Relaxed structures from a DFT study of an O vacancy near the interface of HfO2 on GaN(0001)

They can include metastable forms and reference structures, such as a clean host or a free molecule. Learned potentials proposed many of the starting structures, and made any amorphous part.

A periodic cell (Ga75H4Hf36N75O72, charge +1, net moment 1 μB), relaxed in HSE06:
262
Lattice="11.4785 0 0 -0.4415 11.47 0 0.3635 -0.1144 23.3649" pbc="T T T"
N 6.745 0.412 0.097
N 0.66 1.688 0.122
N 9.053 2.615 0.138
N 5.871 3.291 0.11
N 2.66 3.977 0.114
N 10.233 7.875 0.089
N 0.984 10.255 0.103
N 11.066 4.738 0.159
N 4.866 6.429 0.201
N 6.99 8.641 0.226
N 4.149 9.351 0.242
N 8.041 5.622 0.296
N 1.83 7.051 0.281
N 9.365 10.949 0.308
N 3.712 0.964 0.416
Ga 4.498 4.554 0.681
Ga 8.814 9.1 0.734
Ga 8.512 0.86 0.793
Ga 7.598 3.767 0.817
Ga 9.868 6.1 0.842
Ga 0.513 8.45 0.755
Ga 2.793 10.6 0.805
Ga 5.441 1.602 0.944
Ga 10.803 2.946 0.894
Ga 1.326 5.23 0.884
Ga 5.852 10.095 0.876
Ga -0.308 11.462 0.95
Ga 2.325 2.201 0.974
Ga 6.656 6.854 0.971
Ga 3.57 7.625 1.01
N 4.495 4.576 2.714
N 0.519 8.411 2.732
N 8.902 9.155 2.724
N 8.498 0.775 2.757
N 10.725 3.02 2.831
N 7.619 3.82 2.78
N 1.402 5.318 2.811
N 9.816 6.107 2.788
N 5.842 9.985 2.817
N 2.741 10.673 2.782
N -0.343 11.453 2.849
N 5.412 1.537 2.859
N 2.31 2.268 2.875
N 6.699 6.864 2.869
N 3.599 7.637 2.901
Ga 3.646 0.977 3.449
Ga 8.938 2.542 3.432
Ga 5.837 3.342 3.416
Ga 2.761 4.073 3.436
Ga 8.055 5.595 3.447
Ga 1.808 7.123 3.437
Ga 10.233 7.907 3.401
Ga 7.154 8.676 3.427
Ga 4.079 9.439 3.449
Ga 0.99 10.162 3.44
Ga 9.343 10.931 3.408
Ga 6.753 0.276 3.458
Ga 0.542 1.761 3.502
Ga 11.119 4.819 3.455
Ga 4.925 6.33 3.451
N 6.741 0.249 5.394
N 3.636 0.999 5.389
N 0.532 1.772 5.428
N 8.935 2.538 5.39
N 5.841 3.321 5.37
N 2.744 4.077 5.388
N 11.12 4.832 5.406
N 8.046 5.605 5.394
N 4.942 6.361 5.396
N 1.832 7.126 5.389
N 10.237 7.898 5.364
N 7.16 8.662 5.38
N 4.074 9.423 5.392
N 0.975 10.175 5.389
N 9.361 10.941 5.364
Ga 11.562 -0.021 6.014
Ga 8.502 0.751 6.024
Ga 5.41 1.525 5.985
Ga 2.311 2.281 5.999
Ga 7.61 3.818 6.007
Ga 4.514 4.58 6.012
Ga 1.408 5.344 6.025
Ga 9.805 6.123 6.028
Ga 6.711 6.881 6.015
Ga 3.608 7.638 6.002
Ga 0.511 8.397 6.027
Ga 8.92 9.168 6.024
Ga 5.84 9.934 6.014
Ga 2.745 10.687 6.013
Ga 10.689 3.054 6.052
N 5.419 1.513 7.928
N 2.31 2.281 7.942
N 11.563 -0.003 7.965
N 8.502 0.745 7.978
N 10.698 3.061 8.026
N 7.618 3.817 7.96
N 4.52 4.579 7.956
N 1.404 5.348 7.99
N 9.797 6.125 7.99
N 6.703 6.886 7.979
N 3.6 7.64 7.963
N 0.504 8.397 7.986
N 8.921 9.177 7.983
N 5.831 9.929 7.96
N 2.743 10.692 7.957
Ga 3.653 1.015 8.535
Ga 5.849 3.291 8.546
Ga 2.751 4.062 8.539
Ga 6.729 0.234 8.578
Ga 0.563 1.764 8.594
Ga 8.918 2.526 8.592
Ga 11.111 4.867 8.636
Ga 8.029 5.608 8.594
Ga 4.926 6.372 8.581
Ga 1.84 7.139 8.601
Ga 7.157 8.676 8.615
Ga 4.07 9.42 8.58
Ga 0.968 10.192 8.559
Ga 9.379 10.945 8.641
Ga 10.214 7.902 8.655
N 6.746 0.22 10.528
N 3.681 1.024 10.466
N 5.863 3.277 10.484
N 2.775 4.053 10.479
N 4.888 6.372 10.55
N 4.057 9.426 10.54
N 0.971 10.201 10.494
N 0.599 1.773 10.577
N 8.917 2.514 10.573
N 11.107 4.883 10.649
N 8.001 5.606 10.553
N 1.811 7.134 10.592
N 10.198 7.909 10.627
N 7.144 8.691 10.567
N 9.403 10.958 10.611
Ga 10.708 3.049 11.045
Ga 5.439 1.506 11.139
Ga 2.402 2.283 11.108
Ga 7.591 3.811 11.102
Ga 4.54 4.542 11.069
Ga 1.465 5.298 11.091
Ga 6.677 6.914 11.095
Ga 0.486 8.464 11.117
Ga 2.739 10.729 11.054
Ga 11.614 -0.022 11.219
Ga 8.482 0.709 11.169
Ga 3.575 7.672 11.178
Ga 5.803 9.951 11.195
Ga 9.715 6.15 11.314
Ga 8.888 9.189 11.338
O 5.462 1.27 12.946
O 10.667 2.816 12.896
O 4.759 4.201 12.911
O 1.987 5.258 12.934
O 6.368 6.93 12.934
H 8.786 9.328 12.898
O 2.573 11.014 12.854
O 2.565 2.391 13.017
O 7.612 3.77 13.019
O 0.638 8.639 13.003
O 0.418 0.018 13.09
O 8.369 0.701 13.112
O 9.253 6.272 13.102
O 3.364 7.908 13.069
O 5.697 9.928 13.077
Hf 0.7 1.848 13.927
Hf 8.944 2.537 13.948
Hf 1.483 7.034 13.861
Hf 6.312 5.139 14.005
Hf 3.979 0.835 14.103
Hf 5.148 8.075 14.114
Hf 3.25 4.306 14.247
Hf 1.313 10.195 14.323
O 4.575 6.058 14.543
Hf 6.9 11.025 14.469
O 11.379 6.101 14.782
Hf 9.328 6.174 15.018
O 6.817 9.025 14.975
O 1.953 0.798 15.135
O 10.529 1.612 15.204
O 1.449 3.359 15.153
O 9.517 4.075 15.171
O 3.185 10.49 15.163
O 4.016 2.541 15.405
O 7.304 6.309 15.417
O 1.546 8.266 15.448
O 5.708 0.414 15.473
O 2.322 5.834 15.453
O 7.886 1.941 15.652
O 6.157 4.084 15.727
O -0.132 10.145 15.752
O 8.488 10.749 15.846
O 4.402 8.46 16.067
O 9.603 7.939 16.164
Hf 0.614 4.868 16.269
Hf 10.657 0.142 16.611
Hf 5.938 2.245 16.629
Hf 7.81 8.896 16.69
Hf 3.124 7.175 16.782
Hf 2.506 2.125 16.93
Hf 4.283 10.501 16.868
Hf 9.072 3.067 17.012
O 4.569 5.763 17.115
Hf -0.065 8.55 17.075
O 8.917 5.253 17.185
O 6.244 10.114 17.228
O 2.181 4.192 17.415
Hf 6.69 5.4 17.366
O 0.755 1.304 17.451
O 0.137 6.428 17.535
O 11.014 3.769 17.562
O 3.481 0.496 17.68
O 7.261 3.333 17.838
O 1.854 8.739 17.838
O 7.057 7.38 17.89
O 9.772 1.386 18.026
O 4.408 2.885 17.977
O 10.548 10.105 18.148
O 5.923 0.797 18.215
Hf 3.656 4.758 18.689
O 8.111 9.586 18.74
Hf 10.086 5.493 18.824
O 3.003 6.715 18.805
O 4.333 9.7 18.781
Hf 11.522 2.246 19.133
O 5.593 5.063 19.185
O 9.916 7.489 19.247
O 2.257 2.476 19.328
Hf 6.285 10.557 19.251
Hf 4.316 1.365 19.513
O 8.066 5.514 19.463
Hf 2.811 8.729 19.591
O 10.019 3.595 19.672
Hf 7.811 7.618 19.789
Hf 9.565 10.489 19.944
O 11.341 0.625 20.347
O 8.251 0.163 20.446
O 2.227 10.391 20.392
O 6.293 8.895 20.475
O 5.565 2.717 20.593
O 5.616 0.186 20.688
Hf 6.715 4.539 20.689
O 3.014 4.732 20.73
O 1.208 7.517 20.806
O 0.386 3.114 21.119
O 10.247 5.746 21.112
O 8.928 8.82 21.099
O 11.158 9.765 21.077
O 3.899 7.77 21.154
O 3.021 1.245 21.33
O 8.101 3.2 21.259
Hf 10.683 7.775 21.299
O 6.838 6.503 21.351
Hf 7.001 1.392 21.542
Hf 2.265 3.034 21.59
Hf 0.999 11.225 21.568
Hf 10.082 3.829 21.734
Hf 2.585 6.471 21.679
Hf 5.717 8.037 22.188
H 8.291 5.748 22.676
H 9.771 10.842 22.659
H 4.034 0.907 22.762

A periodic cell (Ga75H4Hf36N75O72, net moment 2 μB), relaxed in HSE06:
262
Lattice="11.4785 0 0 -0.4415 11.47 0 0.3635 -0.1144 23.3649" pbc="T T T"
N 6.721 0.401 0.094
N 8.971 2.583 0.076
N 5.805 3.322 0.089
N 4.916 6.347 0.118
N 1.845 7.033 0.116
N 10.24 7.867 0.101
N 0.988 10.239 0.118
N 0.564 1.57 0.185
N 2.636 3.894 0.182
N 10.976 4.708 0.161
N 6.997 8.614 0.216
N 4.175 9.319 0.224
N 8.021 5.615 0.273
N 9.329 10.906 0.339
N 3.68 0.929 0.396
Ga 4.409 4.527 0.739
Ga 1.304 5.241 0.707
Ga 0.562 8.406 0.701
Ga 8.808 9.064 0.744
Ga 8.486 0.829 0.785
Ga 10.747 2.898 0.835
Ga 7.563 3.762 0.782
Ga 9.845 6.096 0.835
Ga 2.799 10.557 0.778
Ga 5.397 1.589 0.902
Ga 2.257 2.149 0.922
Ga 3.556 7.571 0.875
Ga 5.842 10.058 0.852
Ga 6.638 6.839 0.951
Ga -0.343 11.368 1.002
N 4.464 4.55 2.733
N 1.37 5.295 2.726
N 0.516 8.372 2.706
N 8.884 9.118 2.737
N 8.474 0.746 2.756
N 5.385 1.517 2.829
N 10.686 2.983 2.797
N 7.586 3.795 2.757
N 9.784 6.086 2.785
N 3.587 7.594 2.81
N 5.831 9.956 2.806
N 2.732 10.638 2.771
N 2.27 2.222 2.855
N 6.674 6.835 2.855
N -0.372 11.394 2.895
Ga 6.72 0.251 3.438
Ga 3.613 0.95 3.421
Ga 8.91 2.518 3.415
Ga 5.809 3.314 3.406
Ga 2.699 4.039 3.385
Ga 11.106 4.788 3.395
Ga 8.029 5.568 3.431
Ga 4.895 6.313 3.43
Ga 1.803 7.074 3.381
Ga 10.231 7.878 3.386
Ga 7.133 8.645 3.418
Ga 4.061 9.389 3.404
Ga 0.985 10.114 3.43
Ga 9.311 10.896 3.419
Ga 0.508 1.726 3.476
N 6.709 0.222 5.38
N 3.608 0.97 5.371
N 0.5 1.744 5.414
N 8.905 2.512 5.379
N 5.812 3.294 5.36
N 2.71 4.048 5.357
N 11.098 4.803 5.369
N 8.018 5.577 5.384
N 4.915 6.338 5.378
N 1.817 7.094 5.356
N 10.221 7.871 5.357
N 7.136 8.631 5.375
N 4.051 9.386 5.365
N 0.957 10.141 5.385
N 9.328 10.911 5.373
Ga 8.469 0.724 6.018
Ga 5.378 1.495 5.973
Ga 2.282 2.255 5.98
Ga 10.665 3.031 6.031
Ga 7.58 3.79 5.999
Ga 4.477 4.556 5.988
Ga 1.383 5.316 6
Ga 9.787 6.089 6.006
Ga 6.683 6.853 6.008
Ga 3.583 7.61 5.995
Ga 0.5 8.362 6.015
Ga 8.896 9.134 6.023
Ga 5.811 9.903 6.002
Ga 2.727 10.655 5.999
Ga 11.098 11.418 6
N 5.386 1.484 7.914
N 2.282 2.26 7.929
N 4.488 4.561 7.935
N 2.718 10.664 7.948
N 11.538 -0.029 7.954
N 8.47 0.714 7.972
N 10.671 3.038 8.007
N 7.586 3.789 7.952
N 1.381 5.324 7.973
N 9.777 6.092 7.973
N 6.676 6.863 7.97
N 3.579 7.615 7.961
N 0.488 8.371 7.976
N 8.894 9.145 7.982
N 5.804 9.899 7.953
Ga 3.62 0.99 8.535
Ga 5.806 3.265 8.532
Ga 2.726 4.039 8.543
Ga 6.692 0.205 8.582
Ga 0.533 1.74 8.589
Ga 8.893 2.496 8.581
Ga 11.096 4.838 8.634
Ga 8.004 5.587 8.582
Ga 4.905 6.345 8.592
Ga 1.82 7.111 8.605
Ga 10.198 7.871 8.642
Ga 7.127 8.65 8.631
Ga 4.044 9.397 8.594
Ga 0.942 10.171 8.564
Ga 9.356 10.917 8.638
N 6.699 0.194 10.527
N 3.64 1.003 10.462
N 5.811 3.249 10.461
N 2.755 4.034 10.483
N 7.976 5.584 10.534
N 0.934 10.192 10.501
N 0.562 1.758 10.565
N 8.889 2.48 10.555
N 11.1 4.852 10.647
N 4.875 6.35 10.561
N 1.795 7.114 10.591
N 10.188 7.876 10.603
N 7.114 8.67 10.585
N 4.027 9.41 10.552
N 9.379 10.93 10.603
Ga 7.544 3.781 11.048
Ga 2.364 2.262 11.12
Ga 10.672 3.023 11.063
Ga 4.519 4.522 11.112
Ga 1.461 5.279 11.133
Ga 6.663 6.889 11.143
Ga 0.466 8.445 11.122
Ga 2.705 10.713 11.081
Ga 8.442 0.665 11.157
Ga 5.395 1.483 11.155
Ga 3.561 7.651 11.193
Ga 11.578 -0.025 11.254
Ga 9.7 6.117 11.294
Ga 8.877 9.154 11.336
Ga 5.771 9.932 11.259
O 10.595 2.791 12.915
O 7.503 3.687 12.921
O 4.776 4.223 12.941
H 8.849 9.249 12.892
O 2.493 11.031 12.865
O 5.374 1.262 12.959
O 2.49 2.392 13.016
O 2.037 5.283 12.953
O 6.394 6.899 12.986
O 0.628 8.635 13
O 0.33 0.087 13.128
O 8.308 0.617 13.078
O 9.262 6.246 13.068
O 3.383 7.873 13.081
O 5.645 9.919 13.121
Hf 8.812 2.482 13.888
Hf 1.524 7.059 13.905
Hf 0.688 1.943 13.983
Hf 6.409 5.099 14.08
Hf 3.914 0.833 14.155
Hf 5.134 8.046 14.183
Hf 3.32 4.357 14.332
Hf 1.22 10.216 14.339
O 4.678 6.04 14.606
Hf 6.868 11.105 14.594
O 11.426 6.014 14.708
O 9.001 4.097 15.042
Hf 9.407 6.202 15.004
O 6.797 9.036 14.999
O 1.867 0.824 15.16
O 1.457 3.437 15.193
O 3.074 10.474 15.17
O 10.461 1.844 15.369
O 3.962 2.542 15.421
O 2.397 5.928 15.448
O 5.567 0.394 15.538
O 7.744 1.72 15.488
O 7.412 6.28 15.541
O 1.436 8.3 15.492
O 6.005 4.1 15.774
O 11.322 10.182 15.813
O 8.535 10.774 15.87
O 4.269 8.396 16.109
O 9.669 7.968 16.218
Hf 0.674 4.972 16.344
Hf 10.72 0.21 16.689
Hf 6.016 2.234 16.685
Hf 7.839 8.934 16.671
Hf 9.363 3.142 16.896
O 9.927 5.276 16.861
Hf 4.189 10.405 16.862
Hf 2.54 2.216 17.012
Hf 2.968 7.153 17.011
Hf -0.028 8.607 17.171
O 6.213 10.184 17.172
O 4.628 5.892 17.316
O 2.393 4.331 17.365
Hf 6.655 5.473 17.411
O 0.672 6.615 17.533
O 0.849 1.25 17.568
O 7.532 3.457 17.565
O 11.346 3.65 17.646
O 3.544 0.527 17.695
O 6.941 7.517 17.864
O 2.022 8.892 17.893
O 4.455 2.858 18.037
O 9.821 1.452 18.054
O 10.623 10.226 18.213
O 6.077 0.933 18.349
O 8.173 9.638 18.688
Hf 3.796 4.726 18.79
Hf 10.294 5.612 18.861
O 8.343 5.771 18.873
O 4.385 9.822 18.852
O 3.036 6.707 19.091
O 10.248 7.639 19.134
Hf 11.579 2.307 19.212
O 5.844 4.875 19.241
Hf 6.335 10.596 19.201
O 2.291 2.655 19.325
Hf 4.296 1.235 19.592
O 10.044 3.694 19.667
Hf 7.906 7.639 19.682
Hf 2.831 8.928 19.74
Hf 9.62 10.552 19.965
O 11.345 0.682 20.417
O 6.397 8.913 20.431
O 2.288 10.689 20.38
O 8.311 0.208 20.45
O 5.667 0.11 20.743
O 5.511 2.561 20.687
O 1.232 7.769 20.772
O 3.893 4.73 20.946
O 8.992 8.82 21.014
Hf 6.181 4.456 21.138
O 10.182 5.87 21.083
O 0.358 3.124 21.211
O 6.919 6.481 21.177
O 3.956 7.905 21.186
O 11.161 9.895 21.2
O 7.921 3.439 21.287
Hf 10.762 7.874 21.313
O 2.96 1.455 21.401
Hf 2.582 6.418 21.352
Hf 7.042 1.375 21.525
Hf 2.316 3.381 21.474
Hf 1.433 -0.035 21.657
Hf 10.014 3.923 21.7
Hf 5.773 8.007 22.073
H 3.991 0.921 22.745
H 8.267 5.745 22.652
H 9.799 10.782 22.696
